compound & symmetry & case & method & result \\
\hline
MgZnS₂ & R3m & biaxially strained by -1.5% in the (0001) plane & PBEsol & ΔE vs. the undeformed cell 4.180 meV atom⁻¹; average in-plane stress (tensile positive) -1.942 GPa \\
TaPt8 & I4/mmm & -0.8% uniaxial strain along [100] & EAM (force field) & ΔE vs. the undeformed cell 0.444 meV atom⁻¹; uniaxial tensile stress (negative in compression) -1.174 GPa \\
In₄Al₂P₃Sb₃ & P3m1 & -1.6% strain applied along the [112̄0] axis & r²SCAN & ΔE vs. the undeformed cell 1.615 meV atom⁻¹; uniaxial tensile stress (negative in compression) -1.249 GPa \\
Cd₄ZnSeTe₄ & I4̄m2 & -2.25% biaxial strain in (001), no Poisson relaxation & PET-MAD-S 1.6 (machine-learned potential) & ΔE vs. the undeformed cell 9.510 meV atom⁻¹; average in-plane stress (tensile positive) -2.188 GPa \\
hexagonal lanthanum oxide & - & -1.5% strain applied along the [112̄0] axis & PBEsol & ΔE vs. the undeformed cell 1.049 meV atom⁻¹; uniaxial tensile stress (negative in compression) -1.434 GPa \\
LiAgAl₂Se₄ & I4̄2m & strained +1.8% in shear between [110] and [001] & PET-OMAD-S (machine-learned potential) & ΔE vs. the undeformed cell 0.431 meV atom⁻¹; shear stress σ_s 0.339 GPa \\
h-boron nitride & P6₃/mmc & strained +3.6% in shear between [112̄0] and [0001] & GFN1-xTB (tight binding) & ΔE vs. the undeformed cell 0.012 meV atom⁻¹; shear stress σ_s 0.013 GPa \\
PtMn & P4/mmm & +1.6% uniaxial strain along [001] & HSE06 & ΔE vs. the undeformed cell 1.458 meV atom⁻¹; uniaxial tensile stress (negative in compression) 2.076 GPa \\